First-principles data

When the gas-phase reaction GaEt3 + H2S → GaEt2(SH) + C2H6 is calculated with ωB97M-V//PBE0-D3(BJ) (remark: not checked against measurements), the ΔrH(298 K) is -121.8 kJ/mol, the G(products) − G(reactants) at 298 K and 1 bar is -121 kJ/mol, the G(products) − G(reactants) at 500 K and 1 bar is -121 kJ/mol and the G(products) − G(reactants) at 700 K and 1 bar is -122 kJ/mol.
We ran PBE0-D3(BJ) on the gas-phase reaction SiMe3(NMe2) → SiHMe3 + MeN=CH2 (remark: not checked against measurements) and found that its ΔrH(298 K) is 156.1 kJ/mol and its ΔS(298 K, 1 bar) for the reaction is 160 J/(mol K).
We ran ωB97M-V//ωB97X-D3(BJ) on the gas-phase ligand exchange TaCl5 + Al(C2H5)3 → Ta(C2H5)Cl4 + Al(C2H5)2Cl (remark: not checked against measurements) and found that its reaction enthalpy ΔH_r (298 K) is -59.6 kJ/mol, its reaction free energy ΔG at 100 °C and 1 bar is -64.0 kJ/mol, its reaction free energy ΔG at 200 °C and 1 bar is -65.5 kJ/mol, its reaction free energy ΔG at 300 °C and 1 bar is -67.0 kJ/mol and its reaction free energy ΔG at 400 °C and 1 bar is -68.6 kJ/mol.
We ran PBE0-D3(BJ)//ωB97X-D3(BJ) on the ligand-exchange pathway from AlF₃ + SiH₂Cl₂ to AlHF₂ + SiHCl₂F in the gas phase (remark: not checked against measurements) and found that its reaction enthalpy ΔH_r (298 K) is 21.8 kJ/mol.
When the gas-phase reaction Hf(MeCp)2(CH3)2 + Si(NH2)4 → Hf(MeCp)2(CH3)(NH2) + Si(CH3)(NH2)3 (second reactant: a molecular model of an amino group; surface modeled: silicon nitride) is calculated with ωB97M-V//ωB97X-D3(BJ) (remark: not checked against measurements), the reaction enthalpy ΔH_r (298 K) is -31.7 kJ/mol, the reaction free energy ΔG at 100 °C and 1 bar is -41.4 kJ/mol, the reaction free energy ΔG at 200 °C and 1 bar is -43.7 kJ/mol, the reaction free energy ΔG at 300 °C and 1 bar is -46.0 kJ/mol and the reaction free energy ΔG at 400 °C and 1 bar is -48.3 kJ/mol.
When the gas-phase reaction SiH3(NEt2) → SiH2 + HNEt2 is calculated with PBE0-D3(BJ) (remark: not checked against measurements), the ΔrH(298 K) is 274.0 kJ/mol and the ΔS(298 K, 1 bar) for the reaction is 152 J/(mol K).
We ran ωB97M-V//PBE0-D3(BJ) on the gas-phase reaction TaCl4(NEtMe) → TaCl4(NHMe) + C2H4 (remark: not checked against measurements) and found that its ΔrH(298 K) is 84.1 kJ/mol, its G(products) − G(reactants) at 298 K and 1 bar is 34 kJ/mol, its G(products) − G(reactants) at 500 K and 1 bar is -1 kJ/mol and its G(products) − G(reactants) at 700 K and 1 bar is -35 kJ/mol.
We ran PBE0-D3(BJ)//ωB97X-D3(BJ) on the gas-phase ligand exchange CuI + AlH3 → CuH + AlH2I (remark: not checked against measurements) and found that its reaction enthalpy ΔH_r (298 K) is 9.8 kJ/mol.
When the ligand-exchange pathway from WO₂Cl₂ + AlH₃ to WH(O)₂Cl + AlH₂Cl in the gas phase is calculated with CCSD(T)//ωB97X-D3(BJ) (remark: not checked against measurements), the reaction enthalpy ΔH_r (298 K) is -37.3 kJ/mol.
When the gas-phase addition MoO2I2 + CH3OH → MoO(CH3O)(OH)I2 is calculated with CCSD(T)//ωB97X-D3(BJ) (remark: not checked against measurements), the reaction enthalpy ΔH_r (298 K) is -19.4 kJ/mol.
When the gas-phase reaction MoOCl2 → MoCl2 + O is calculated with optB88-vdW//PBE0-D3(BJ) (remark: not checked against measurements), the heat of reaction, ΔH, at 298 K is 710.9 kJ/mol.
When the gas-phase reaction MoOCl → MoCl + O is calculated with rev-vdW-DF2//PBE0-D3(BJ) (remark: not checked against measurements), the heat of reaction, ΔH, at 298 K is 681.0 kJ/mol.